Computed values

At the HSE06+D3(BJ) level, the point defect Na<sub>Se</sub> in 2H β-GaSe (site fraction 1/16) (remark: doubtful: it includes the strain energy of another functional's geometry) shows a substitution energy of 2.24 eV. At the r2SCAN meta-GGA level, TlGeSbBr<sub>6</sub> (P312) shows an E<sub>f</sub> of -0.82 eV/atom. At the SevenNet-l3i5 (machine-learned potential) level, the point defect Co<sub>Ni</sub> in Ni<sub>3</sub>In (P6<sub>3</sub>/mmc) (site fraction 1/18) shows a substitution energy of 0.45 eV. At the vdW-DF-cx level, In<sub>3</sub>Si<sub>3</sub>PTe<sub>8</sub> (P1) (intermediate pair) (remark: doubtful: it includes the strain energy of another functional's geometry) shows an energy of the pair relative to the two isolated defects of 0.116 eV. According to HSE06 hybrid DFT, the point defect S<sub>Se</sub> (next to 4 Ca and 2 Y) in CaYSe<sub>2</sub> (P4/mmm) (S doping level: 5%) has a density of states within about 0.4 eV of the Fermi energy of 0.260 states/eV per atom. At the DFT (PBEsol) level, a (110)-oriented AuSb surface (Fm-3m) (film 4.0 angstroms in thickness) shows a work function of 4.38 eV. According to r²SCAN+D3(BJ), TiPtO<sub>4</sub> (I4<sub>1</sub>md) has an orientationally averaged effective hole mass (harmonic average) of 1.434 m_0. According to HSEsol+SOC, Bi<sub>2</sub>VSbO<sub>8</sub> (I-4) has a cell volume per atom of 12.8 Å³/atom. According to v2-sregTM, the point defect Au<sub>Si</sub> (site 3 of 3) in moissanite-6H (SiC) (site fraction 1/24) has a net spin magnetisation per cell of 1.016 Bohr magnetons and a maximum atom-resolved spin moment of 0.200 Bohr magnetons. At the HSE06 hybrid DFT level, La<sub>2</sub>Y<sub>3</sub>SbO<sub>8</sub>I<sub>2</sub> (I4mm) shows a computed bandgap energy of 2.85 eV. At the r²SCAN+D3(BJ) level, a (110)-oriented Zr<sub>4</sub>AuIn<sub>3</sub> surface (P4/mmm) (film 11.0 angstroms in thickness) shows a work function of 3.89 eV. According to PBE0, ZrTi<sub>3</sub>Ni<sub>4</sub>Ge<sub>4</sub> (P-43m) has a G<sub>VRH</sub> of 94.51 GPa, an E<sub>Hill</sub> of 237.3 GPa, a max. Γ phonon freq. (computed cell) of 298.0 1/cm, an energy of mixing ΔE<sub>mix</sub> (reference states: TiNiGe and ZrNiGe, both in space group F-43m) of 18.09 meV per atom, a Voigt-Reuss-Hill Poisson ratio ν<sub>VRH</sub> of 0.256 and a polycrystalline longitudinal elastic wave velocity v<sub>l</sub> of 6.442 km s⁻¹. According to PET-OMat-S+D3(BJ) (machine-learned potential), MoReS<sub>4</sub> (Pm) has a compression modulus of 49 GPa. According to r2SCAN meta-GGA, the (100) surface of NiZrP2 (P4/nmm) (7.2 Å film) has a computed bandgap energy of 0.00 eV. At the r²SCAN+D3(BJ)-ATM level, a neutral Pt-on-Si antisite in PtGaSi (P4/nmm) (24-atom cell, from the pure elements) shows an E<sub>f</sub> of 0.93 eV. At the r²SCAN+D3(BJ) level, a freestanding sheet of HfZr<sub>2</sub>S<sub>6</sub> (P-31m) (2-layer slab) shows an electron affinity of 5.25 eV. According to DFT (PBEsol), the point defect Te<sub>In</sub><sup>0</sup> in a sheet of InSb<sub>2</sub>Te<sub>4</sub> (supercell of 28 atoms) has a work function of 4.58 eV. According to DFT-LDA, the point defect Se<sub>i</sub><sup>0</sup> in LiH<sub>3</sub>Se<sub>2</sub>O<sub>6</sub> (P1) (72-site supercell, all Δμ = 0 relative to the elemental phases) (remark: doubtful: it includes the strain energy of another functional's geometry) has an E<sub>f</sub> of 1.65 eV. At the WC level, a neutral H interstitial in InAl3P4 (Pm) (32-atom cell) shows a computed largest energy gap near the Fermi level of 0.853 eV and a computed electronic gap between occupied and empty levels of 0.000 eV. At the DFT-LDA level, the point defect V<sub>Si</sub><sup>0</sup> in PdNi<sub>2</sub>Si<sub>2</sub> (P4/mbm) (supercell of 30 atoms) shows a density of states within about 0.4 eV of the Fermi energy of 0.310 states/eV per atom. According to r2SCAN meta-GGA, the point defect Ir<sub>Ti</sub><sup>0</sup> in TiIrO<sub>4</sub> (Pmn2<sub>1</sub>) (48-site supercell, all Δμ = 0 relative to the elemental phases) (remark: doubtful) has an E<sub>f</sub> of 7.07 eV. According to SOGGA, Nb<sub>2</sub>NiAl<sub>3</sub> (P6<sub>3</sub>/mmc) has a density of states within about 0.4 eV of the Fermi energy of 0.504 states/eV per atom. According to r2SCAN meta-GGA, the (10-10) surface of FePt2 (P63/mmc) (14.9 Å film) has an average distance from each atom to its closest neighbor of 2.522 Å, an extent of the slab's atomic coordinates along the surface normal of 13.60 Å and a shortest nearest-neighbor distance of 2.407 Å. According to HSE06 hybrid DFT, a (010)-oriented FrHPo surface (Amm2) (film 12.5 angstroms in thickness) (remark: doubtful) has a specific surface energy of 0.16 J m-2. According to MS-PBEl, a (001)-oriented Mg<sub>2</sub>Pd<sub>2</sub>Ga<sub>3</sub> surface (C2/m) (film 12.4 angstroms in thickness) has a work function of 3.98 eV. At the PET-OMat-S (machine-learned potential) level, Ag<sub>3</sub>Al (P-6m2) shows an E<sub>f</sub> of -0.05 eV/atom. At the HSE06 hybrid DFT level, the point defect V<sub>Na</sub><sup>0</sup> (site 1 of 4) in Na<sub>4</sub>CoO<sub>4</sub> (P-1) (36-site supercell, all Δμ = 0 relative to the elemental phases) (remark: not the ground state; doubtful: it includes the strain energy of another functional's geometry) shows an E<sub>f</sub> of 4.04 eV. According to r2SCAN meta-GGA, the point defect Al<sub>As</sub><sup>0</sup> in InAl<sub>4</sub>AsSb<sub>4</sub> (R3m) (70-site supercell, all Δμ = 0 relative to the elemental phases) (remark: doubtful) has an E<sub>f</sub> of 2.72 eV. At the r²SCAN+SOC level, the point defect V<sub>Ta</sub><sup>0</sup> (site 2 of 3) in Ta<sub>3</sub>Mo (Pmma) (supercell of 32 atoms, under molybdenum-rich conditions) (remark: doubtful: it includes the strain energy of another functional's geometry) shows an E<sub>f</sub> of 3.29 eV. According to DFT-LDA, the point defect Cl<sub>Te</sub> in NbMoSe<sub>2</sub>Te<sub>2</sub> (P-6m2) (site fraction 1/8) (remark: doubtful: the cells may differ in a second way, such as a distortion that only some of them made, so their differences needn't come from the stated change) has a density of states within about 0.4 eV of the Fermi energy of 0.414 states/eV per atom. At the r2SCAN meta-GGA level, YNiAs (Cmcm) shows an E<sub>f</sub> of -1.19 eV/atom. According to DFT (PBEsol), the point defect Au<sub>Zr</sub> in reidite (ZrSiO<sub>4</sub>) (I4<sub>1</sub>/a) (Au doping level: 12.5%) has a computed largest energy gap near the Fermi level of 2.793 eV and a computed electronic gap between occupied and empty levels of 0.125 eV. When undoped ZrSiO4 (body-centred tetragonal, I41/amd) is measured, the band gap is 6.5 eV (approximate experimental value).